Task: estimate the r2SCAN-D4/SMD//B3LYP-D4 with no outer waters result for aqueous F⁻ association ([Cd(H2O)7]²⁺ + F⁻ = [CdF(H2O)5]⁺ + 2 H2O) (remark: the same calculation in ωB97M-V/SMD missed its lab check; the method's mean absolute error on like measurements is 8.8 log units).
Answer: base-10 logarithm of the binding constant K at 25 °C 13.5

Task: estimate the r2SCAN-D4/SMD//B3LYP-D4 with no outer waters result for the substitution of NH3 for H2O in aqueous [Ni(NH3)2(H2O)4]²⁺ to form [Ni(NH3)3(H2O)3]²⁺ (remark: the same calculation in ωB97M-V/SMD missed its lab check; the method's mean absolute error on like measurements is 8.8 log units).
Answer: base-10 logarithm of the binding constant K at 25 °C 4.3